When an O atom (bonded to 5 In; to 4 In without the defect; 3.98 Å from the defect) at interstitial H (charge +1; as a hydroxyl; nearest metals In at 2.6 Å, In at 2.6 Å, In at 2.9 Å, In at 3.0 Å and In at 3.2 Å) in amorphous In2O3 is calculated with HSE06 on r2SCAN geometries (remark: such values missed their lab check; a learned potential made the glass), the quadrupole coupling C_Q of ¹⁷O is -2.06 MHz.
We ran r²SCAN on a free-standing wire, 1.65 nm across and running along [110], of tetragonal WSi2 (tungsten disilicide) (space group I4/mmm, #139) (72-atom W24Si48 repeat unit) (remark: this method missed its lab check on elements' work functions; magnetic here, unlike the bulk, perhaps spuriously) and found that its work function is 4.48 eV.
When HfO2 with the monoclinic P21/c structure and dual cation substitution by Gd (3.12%) and Ta (3.12%) (zero external stress, random alloy modelled by one Hf30GdTaO64 SQS) is calculated with LDA (remark: not checked against measurements), the mean optical permittivity is 5.01.
We ran ωB97X-D3(BJ) on gaseous AgCl (name: silver monochloride) and found that its Ag-Cl distance is 2.292 Å.
We ran HSE06-D3(BJ)//r2SCAN+rVV10 on the etch step (*Si)3Si• + CH2F2(g) → (*Si)3SiF + CH2F(g) (the dangling bond taking F from CH2F2) on Si(111), with one F on each top Si atom (1.15 nm² cell) (remark: not checked against measurements) and found that its adsorption energy before reaction (negative if bound) is -0.22 eV, its reaction energy (from the separated reactants to the separated products) is -0.38 eV, its reaction energy (from the separated reactants to the adsorbed products, before desorption) is -0.48 eV and its desorption energy of the gaseous product is 0.10 eV.
We ran r2SCAN+rVV10 on a free-standing fluorite (Fm-3m) CeO2(111) slab with 8 cation layers (bare surfaces) (remark: not checked against measurements) and found that its surface stress along the cell's 7.67 Å edge (positive if tensile) is 3.71 N/m, its surface stress perpendicular to the cell's 7.67 Å edge (positive if tensile) is 3.68 N/m and its magnitude of the shear surface stress along the cell's 7.67 Å edge is 0.02 N/m.
When Mo_i in 3C-silicon carbide (space group F-43m, #216) (at the chemical-potential limit giving the lowest formation energy, Δμ(Mo) = -0.3 eV (elemental reference)) is calculated with r2SCAN with HSE06 band edges (remark: a lower state may be missing; not checked against measurements), the formation energy with Fermi level at valence band top (charge +2) is 7.06 eV, the formation energy with Fermi level at valence band top (charge +1) is 8.09 eV, the formation energy with Fermi level at valence band top (charge 0) is 9.80 eV and the formation energy with Fermi level in mid gap is 9.20 eV.
We ran LAK + Landauer transport on Sn at the Σ3 (112) coherent twin (symmetric tilt about [1-10]) in bcc Mo (substitutional at Mo site, 1.37 solute atoms/nm²) (remark: the same calculation in r2SCAN missed its lab check on pure metals' clean boundaries; may not be converged) and found that its specific resistance added to the clean boundary's is 0.201 fΩ m², its specific resistance is 0.877 fΩ m², its mean electron reflection probability is 50.3 % and its Landauer conductance per area is 0.5730 ×10¹⁵ S/m².
We ran rev-vdW-DF2 on the reaction CHCHC* → CHC* + CH* on Al/Sc-terminated Al3Sc(111) (remark: not checked against measurements) and found that its reaction energy (each species adsorbed separately) is 0.67 eV.
When the first intermediate in the aqueous cleavage of the Si-O bond of SiF3-OB(OH)3⁻ (a cluster model of borosilicate glass) by OH⁻ (3 further explicit waters, etchant at 1 mol/L, associative path; at this point: adduct) is calculated with B3LYP-D4/C-PCM (remark: continuum solvation is poor at so high a charge), the Si-O distance (bond to the leaving group) is 1.626 Å.
When dissociative electron ionisation of an isolated AlH2(SiH3) molecule giving neutral AlH(SiH3), H⁺ and 2 outgoing electrons is calculated with r2SCAN-D4//ωB97X-D3(BJ) (remark: not checked against measurements), the thermochemical threshold energy at 0 K is 16.93 eV.
We ran RPBE//rev-vdW-DF2 on Co(iPr-dad)2 adsorbed on Al/Co-terminated CoAl(110) (iPr-dad: 1,4-diisopropyl-1,4-diazabutadiene) (remark: the same calculation in rev-vdW-DF2 missed its lab check) and found that its adsorption energy (negative if bound) is 1.26 eV and its formation energy (against Co(s), CH4(g), NH3(g) and H2(g)) is 20.88 eV.
When a Zn atom (bonded to 3 O; to 4 O without the defect; 2.17 Å from the defect) at an O vacancy (charge 0; the missing O was bonded to 1 In, 1 Ga and 2 Zn; nearest metals In at 1.5 Å, Zn at 2.2 Å, Zn at 2.3 Å, Ga at 2.7 Å and Zn at 3.5 Å) in amorphous oxide with a metal composition of In:Ga:Zn = 1:1:2 is calculated with LAK on r2SCAN geometries (remark: such values missed their lab check; a learned potential made the glass), the quadrupole coupling C_Q of ⁶⁷Zn is -18.2 MHz.
We ran r2SCAN+rVV10 on the reaction O-H* + MoO2Br2 → O-MoO2Br* + HBr at a full inhibitor layer of bis(dimethylamino)dimethylsilane (bound by SiMe2(NMe2)2 + H* → SiC4H12N* + C2H7N; 1.8 per nm²), less one molecule per cell, on amorphous Al2O3 surface with an OH density of 7.2 nm⁻² (1.11 nm² supercell) (remark: not checked against measurements; one patch of a glass that a learned potential made; the slab has a lower form) and found that its transition-state energy (relative to the separated reactants) is -0.85 eV, its activation barrier (from the adsorbed state) is 0.72 eV, its shift of the transition-state energy by the inhibitor (inhibited less uninhibited surface, each at its best site) is 0.18 eV, its reaction energy (from the separated reactants to the adsorbed products) is -1.28 eV and its reaction energy (from the separated reactants to the separated products) is -0.87 eV.
We ran transition-state theory on optB88-vdW//r2SCAN+rVV10 on the reaction O-H* + TiCl4 → O-TiCl3* + HCl on amorphous HfO2 with 6.7 OH per nm² (1.19 nm² cell, gas at 10 Pa) (remark: r2SCAN+rVV10 missed its lab check on sticking probabilities; one patch of a glass that a learned potential made) and found that its log10 of the reverse rate constant in s⁻¹ (250 °C) is 7.8 and its log10 of the reaction probability per collision (250 °C) is 0.0.
We ran r2SCAN+rVV10 on one NO molecule in organosilicate glass (SiCOH) with 25% of the bridging O atoms replaced by CH2 (Si32C16O48H32 supercell) (site of lowest insertion energy in one supercell, nearest atom of the unperturbed glass 2.3 Å from its center, tightest contact N–H 2.57 Å, thermal motion neglected) (remark: the glass is a bond-switching model; the search can miss sites where the gas takes an electron or reacts) and found that its Bader charge of the molecule is -0.01 e, its share of the free molecule's spin that stays on it is 0.97, its bond length in the molecule is 1.164 Å, its largest displacement of an atom of the glass is 0.27 Å and its strain energy of the glass is 0.02 eV.
When the reaction Sn(acac)3* + F* + Sn(acac)2(g) → Sn(acac)4* + SnF(acac)(g) at a top Sn atom (originally bonded to 6 F) on SnF4(001) (1.65 nm² cell) is calculated with HSE06-D3(BJ)//r2SCAN+rVV10 (remark: not checked against measurements; a state is an ion pair, not a neutral adsorbed molecule; a state may be metastable; crowded by its periodic images), the reaction energy of the ligand's uptake is -0.08 eV.
We ran transition-state theory on r2SCAN+rVV10 (no better than guessing on published processes) on the initial uptake of MoO2Cl2 after the inhibitor (dimethylamino)trimethylsilane (100 Pa; a full layer wherever it stays) on clean (110) surface of molybdenum in comparison with amorphous InGaZnO4 bearing 6.9 OH per square nanometer (partial pressure of the precursor: 10 Pa) (remark: this method missed its lab check on sticking probabilities; first steps on ideal surfaces, not a film's selectivity; one patch of a glass that a learned potential made; the slab has a lower form; this approach missed its lab check on selectivity; uptake on InGaZnO4 may be too low; uptake on Mo(110) may be too high) and found that its log10 of the uptake rate on Mo(110) over that on InGaZnO4 (250 °C) is 23.9 and its log10 of the uptake rate on Mo(110) over that on InGaZnO4 (400 °C) is 19.9.
We ran r2SCAN+rVV10 with PBEsol's Born charges and ε∞ on rutile TiO2 with 5 Sn for Ti in 8 formula units (one quasi-random cell, stress-free, space group Imm2, the ideal rutile cell's axes a ≤ b, single domain at 0 K and fixed strain) (remark: this method missed its lab check; the cell is polar, so this may be a frozen ferroelectric's response; undoped rutile TiO2 comes out much too soft) and found that its mean static permittivity is 30.4, its static permittivity along a is 33.3, its static permittivity along b is 33.3 and its static permittivity along c is 24.6.
When Ni(acac)2 adsorbed on Al/Ni-terminated NiAl(110) precovered with 1.2 acac per nm² (1.64 nm² cell, acac: acetylacetonate) is calculated with rev-vdW-DF2, the net Bader charge on the adsorbate is -0.93 e, the work function change on adsorption is -0.32 eV and the highest harmonic wavenumber of the adsorbate is 3093 cm-1.
We ran r2SCAN-D4//ωB97X-D3(BJ) on gaseous MoCpH(CO)2 (name: dicarbonyl(cyclopentadienyl)hydridomolybdenum) (remark: not checked against measurements) and found that its anion vertical detachment energy is 2.34 eV.
We ran r²SCAN on Si_W in hexagonal WC (tungsten carbide) (space group P-6m2, #187) (Δμ_i ≤ 0 and vacancy E_f ≥ 0 as the only bounds on the rich limits, no limits from other compounds) (remark: not checked against measurements) and found that its solution energy (W-rich, Si from bulk Si) is 4.47 eV and its solution energy (C-rich, Si from bulk Si) is 4.01 eV.
We ran ωB97M-V//PBE0-D3(BJ) on the gas-phase reaction Zr(MeCp)Me3 → Zr(MeCp)Me2 + Me (remark: not checked against measurements) and found that its bond dissociation enthalpy at 298 K is 305.1 kJ/mol, its Gibbs energy of reaction at 298 K and 1 bar is 256 kJ/mol, its Gibbs energy of reaction at 500 K and 1 bar is 223 kJ/mol and its Gibbs energy of reaction at 700 K and 1 bar is 191 kJ/mol.
We ran binary-encounter-Bethe (BEB) theory on Hartree-Fock orbitals with an ωB97M-V threshold on gaseous Ru(allyl)Br(CO) (name: (allyl)bromo(carbonyl)ruthenium) (remark: not checked against measurements; Hartree-Fock's electronic state may differ from DFT's) and found that its peak total electron-impact ionization cross section is 18.4 Å² and its electron energy at the peak of the ionization cross section is 76 eV.
When the gas-phase reaction SiH4 → SiH2 + H2 is calculated with ωB97M(2)//PBE0-D3(BJ) (remark: the same calculation in ωB97M-V missed its lab check on main-group barriers), the activation enthalpy at 298 K (one step) is 243.6 kJ/mol.
When the gas-phase reaction C6H5NH2 + Si(NH2)4 → NH3 + Si(NH2)3(NHC6H5) (second reactant: a molecular model of an amino group; surface modeled: silicon nitride) is calculated with ωB97X-D3(BJ), the H-N distance (new bond in the first product) is 1.01 Å, the H-N Mayer bond order (new bond in the first product) is 1.00, the Si-N distance (new bond in the second product) is 1.73 Å, the Si-N Mayer bond order (new bond in the second product) is 1.07 and the Hirshfeld charge on the Si in the second product is 0.48 e.
When a Ga atom (with a share of the trapped electrons; neighbours O at 1.84, 1.97 and 1.98 Å; nearest metal In at 2.93 Å; 1.61 Å from the defect) at an O vacancy (charge 0; the missing O was bonded to 1 In, 1 Ga and 1 Zn; nearest metals Ga at 1.6 Å, In at 2.4 Å, Zn at 2.5 Å, Zn at 2.8 Å and In at 3.0 Å) in amorphous InGaZnO4 (cooled at 270 K/ps) is calculated with r²SCAN (remark: not checked against measurements; a learned potential made the glass; it may ionize in a larger cell; with the core hole its sign may differ), the initial-state Ga 1s binding-energy shift (relative to its element's mean in the defect-free film) is -0.03 eV and the initial-state Ga 1s binding-energy shift (relative to the same atom without the defect) is 0.17 eV.
We ran rev-vdW-DF2//r2SCAN+rVV10 on the etch step (*O)3Si(CH3) + O(g) → (*O)3Si(CH2•) + OH(g) (O• taking H) on hydroxylated α-cristobalite SiO2(101) surface with a single-silanol density of 4.9 OH/nm² (1.63 nm² surface cell) (remark: r2SCAN+rVV10 missed its lab check on barriers; semilocal DFT tends to lower or remove radicals' barriers) and found that its activation barrier (from the adsorbed state) is 0.01 eV and its transition-state energy (relative to the separated reactants) is -0.32 eV.
We ran r²SCAN on diffusion of interstitial lithium in CuAu-I ordered In0.5Ga0.5As (space group P-4m2, #115) (an ordered alloy, path: the lowest for long-range travel within one plane, charge +1) (remark: a rival form or path lies close; not checked against measurements) and found that its migration barrier at a hydrostatic volume change of -1.5% is 0.535 eV, its migration barrier at a hydrostatic volume change of +1.5% is 0.509 eV, its migration barrier at -2% biaxial strain in the (001) plane is 0.541 eV, its migration barrier at +2% biaxial strain in the (001) plane is 0.498 eV, its migration barrier at -1% strain under uniaxial stress along [100] of the tetragonal cell in the most favourable orientation is 0.525 eV and its migration barrier at +1% strain under uniaxial stress along [100] of the tetragonal cell in the most favourable orientation is 0.515 eV.
We ran CCSD(T)//ωB97X-D3(BJ) on the gas-phase dissociation Nb(NtBu)H → Nb(NtBu) + H (remark: not checked against measurements; some of this molecule's thresholds have a large triples correction) and found that its bond dissociation energy at 0 K is 2.85 eV.
When the gas-phase dissociative ionization e⁻ + SiF2(OSiMe3) → SiF(OSiMe3) + F⁺ + 2 e⁻ is calculated with ωB97M-V//ωB97X-D3(BJ) (remark: not checked against measurements), the thermochemical threshold energy at 0 K is 21.80 eV.
We ran PBEsol + defect scattering theory on C_i in tetragonal Al3Hf (space group I4/mmm, #139) (Strukturbericht D0_22) (remark: not checked against measurements) and found that its residual resistivity in the dilute limit (averaged over directions) is 5.39 μΩ cm per at.%.